Computed values

Q: What does r2SCAN meta-GGA give for an In atom (bonded to 6 O at 2.10 to 2.30 Å) in amorphous In-Ga-Zn oxide (In:Ga:Zn = 2:3:1) (defect-free, quenched sample 8) (remark: such values missed their lab check, which had only other elements; a learned potential made the glass)?
A: The quadrupole coupling C_Q of ¹¹⁵In is -146 MHz and the field-gradient asymmetry η is 0.43.

Task: estimate the r2SCAN on r2SCAN+rVV10 geometries result for an O atom (in a molecule with no bond to the surface; bonded to C; accepting an H bond from O) of intact adsorbed benzaldehyde on α-cristobalite SiO2(101) with 2.4 OSiMe3 and 2.4 OH per nm² (coverage 0.61 per nm²) (remark: one of several forms of this termination; at best metastable, as a reacted form is lower).
Answer: Bader charge of O (ground state) -1.16 e, Bader charge of O (with the core hole, counting its charge) -0.70 e and adsorbate's gain of Bader electrons with the core hole (which overstates the charge transfer) 0.10

Q: What does LAK on r2SCAN geometries give for 3C-SiC (F-43m) with Se on 1.56% of the C sites (7.6×10²⁰ cm⁻³) (periodic array of neutral dopants, at the undoped r2SCAN lattice, no spin-orbit coupling) (remark: the same calculation in HSE06 missed its lab check; the Fermi level is uncertain)?
A: The Fermi level above the valence band edge is 2.491 eV.

Q: What does HSE06 on r2SCAN geometries give for an In atom (bonded to 7 O; 3.41 Å from the defect) at an O vacancy holding one H (charge +1; as H on metal; the missing O was bonded to 2 Ga; nearest metals Ga at 1.8 Å, Ga at 2.0 Å, Ga at 2.7 Å, In at 3.3 Å and In at 3.6 Å) in amorphous oxide of In and Ga in the atomic ratio 1:2 (remark: such values missed their lab check, which had only other elements; a learned potential made the glass)?
A: The quadrupole coupling C_Q of ¹¹⁵In is -69 MHz.